Computed values

Si, vacancy adjacent to the vacancy, charge +1, spin 1/2, about C2h symmetry, nucleus: Si with 4 Si at 2.35 to 2.38 Å, 3.81 Å from the atom with the most spin, mean of 4 alike; DD-PBE0 on HSE06 geometries (remark: the ground state is unsure; not the lowest state that a search found; the isotropic part lacks core polarization); isotropic ²⁹Si hyperfine coupling a: -13.6 MHz; axial ²⁹Si hyperfine coupling b (A∥ = a + 2b): -1.65 MHz